We ran r²SCAN on r²SCAN+rVV10 geometries on the reaction La-O + H2 → La-H + H-O of one molecule with one La-O bond in amorphous-phase La₂O₃ (one typical site with d(La–O) = 2.31 Å, CN(attacked La) = 5 O, CN(leaving O) = 4 La, ∠La–O–La = 98°, 103° and 124° to this bond) (remark: barely checked against measurements; a learned potential made the glass; other bonds change too; probably about 0.2 eV too low, to judge by coupled cluster on molecules; the search is unsure in glasses with a metal; the attacked bond doesn't fully break) and found that its transition-state energy (relative to the free gas and the empty glass) is 0.90 eV and its activation barrier (from the molecule's lowest state beside the bond) is 0.20 eV.
When substitutional O at the N site of the Σ5 (210)[001] CSL symmetric tilt boundary in rock-salt TiN (segregation site: most compressed N, boundary area per solute atom = 0.80 nm²) is calculated with r2SCAN meta-GGA (remark: not checked against measurements), the segregation energy from a substitutional site in bulk TiN (negative if bound) is 0.19 eV.